{"compound": "cubic Ca4Ir7Sb6", "space_group": "Im-3m, no. 229", "method": "PBEsol with spin–orbit coupling", "superconducting temperature at other mu star (0.10) [K]": 0.48, "superconducting temperature at other mu star (0.16) [K]": 0.00}
{"compound": "BaAu2", "space_group": "P6/mmm", "method": "DFT (r2SCAN)", "superconducting temperature at other mu star (0.10) [K]": 0.00, "superconducting temperature at other mu star (0.16) [K]": 0.00}
{"compound": "hexagonal LaZn5", "space_group": "P6/mmm, no. 191", "method": "DFT (r2SCAN)", "superconducting temperature at other mu star (0.10) [K]": 1.9, "superconducting temperature at other mu star (0.16) [K]": 0.68}
{"compound": "orthorhombic Sc3Ni4Si4", "space_group": "Immm, no. 71", "method": "DFT (r2SCAN)", "superconducting temperature at other mu star (0.10) [K]": 0.00, "superconducting temperature at other mu star (0.16) [K]": 0.00}
{"compound": "tetragonal CaNi2Si2", "space_group": "I4/mmm, no. 139", "method": "DFT (r2SCAN)", "superconducting temperature at other mu star (0.10) [K]": 0.27, "superconducting temperature at other mu star (0.16) [K]": 0.00}
{"compound": "orthorhombic YRhGe2", "space_group": "Immm, no. 71", "method": "DFT (r2SCAN)", "superconducting temperature at other mu star (0.10) [K]": 0.14, "superconducting temperature at other mu star (0.16) [K]": 0.00}
{"compound": "tetragonal La2CuSb4", "space_group": "P-4m2, no. 115", "method": "DFT (r2SCAN)", "superconducting temperature at other mu star (0.10) [K]": 0.36, "superconducting temperature at other mu star (0.16) [K]": 0.00}
{"compound": "Hf5MnZn4", "space_group": "P4/mmm", "method": "DFT (r2SCAN)", "superconducting temperature at other mu star (0.10) [K]": 0.00, "superconducting temperature at other mu star (0.16) [K]": 0.00}
{"compound": "tetragonal RhAuZn2", "space_group": "P4/mmm, no. 123", "method": "DFT (r2SCAN)", "superconducting temperature at other mu star (0.10) [K]": 0.00, "superconducting temperature at other mu star (0.16) [K]": 0.00}
{"compound": "Ti3SiC", "space_group": "Cmcm", "method": "DFT (r2SCAN)", "superconducting temperature at other mu star (0.10) [K]": 1.2, "superconducting temperature at other mu star (0.16) [K]": 0.14}
{"compound": "rhombohedral ordered Hf0.5Zr0.5C", "space_group": "R-3m, no. 166", "method": "DFT (r2SCAN)", "superconducting temperature at other mu star (0.10) [K]": 0.00, "superconducting temperature at other mu star (0.16) [K]": 0.00}
{"compound": "TaTe3", "space_group": "Cmcm", "method": "PBEsol with spin–orbit coupling", "superconducting temperature at other mu star (0.10) [K]": 0.43, "superconducting temperature at other mu star (0.16) [K]": 0.00}
{"compound": "tetragonal Ti2MnRh", "space_group": "P4/mmm, no. 123", "method": "DFT (r2SCAN)", "superconducting temperature at other mu star (0.10) [K]": 0.00, "superconducting temperature at other mu star (0.16) [K]": 0.00}
{"compound": "hexagonal SrCo2Al9", "space_group": "P6/mmm, no. 191", "method": "DFT (r2SCAN)", "superconducting temperature at other mu star (0.10) [K]": 0.00, "superconducting temperature at other mu star (0.16) [K]": 0.00}
{"compound": "CsCl-type CaPd", "space_group": "Pm-3m", "method": "DFT (r2SCAN)", "superconducting temperature at other mu star (0.10) [K]": 0.00, "superconducting temperature at other mu star (0.16) [K]": 0.00}
{"compound": "Ta3C2", "space_group": "R-3m", "method": "PBEsol with spin–orbit coupling", "superconducting temperature at other mu star (0.10) [K]": 0.42, "superconducting temperature at other mu star (0.16) [K]": 0.00}
{"compound": "BaPd2P4", "space_group": "I4/mmm", "method": "DFT (r2SCAN)", "superconducting temperature at other mu star (0.10) [K]": 0.44, "superconducting temperature at other mu star (0.16) [K]": 0.00}
{"compound": "BaPdGe3", "space_group": "I4mm", "method": "DFT (r2SCAN)", "superconducting temperature at other mu star (0.10) [K]": 1.4, "superconducting temperature at other mu star (0.16) [K]": 0.35}
{"compound": "trigonal SrLaAg2Ge2", "space_group": "P-3m1, no. 164", "method": "DFT (r2SCAN)", "superconducting temperature at other mu star (0.10) [K]": 0.33, "superconducting temperature at other mu star (0.16) [K]": 0.00}
{"compound": "face-centered cubic Au", "method": "PBEsol with spin–orbit coupling", "superconducting temperature at other mu star (0.10) [K]": 0.00, "superconducting temperature at other mu star (0.16) [K]": 0.00}
{"compound": "monoclinic Mg2Pd2Ga3", "space_group": "C2/m, no. 12", "method": "DFT (r2SCAN)", "superconducting temperature at other mu star (0.10) [K]": 0.58, "superconducting temperature at other mu star (0.16) [K]": 0.00}
{"compound": "hexagonal ordered Nb2In0.5Al0.5C", "space_group": "P-6m2, no. 187", "method": "DFT (r2SCAN)", "superconducting temperature at other mu star (0.10) [K]": 1.2, "superconducting temperature at other mu star (0.16) [K]": 0.19}
{"compound": "hexagonal Ti5Si3", "space_group": "P63/mcm, no. 193", "method": "DFT (r2SCAN)", "superconducting temperature at other mu star (0.10) [K]": 0.00, "superconducting temperature at other mu star (0.16) [K]": 0.00}
{"compound": "CaCu5-type SrPt5", "method": "PBEsol with spin–orbit coupling", "superconducting temperature at other mu star (0.10) [K]": 0.00, "superconducting temperature at other mu star (0.16) [K]": 0.00}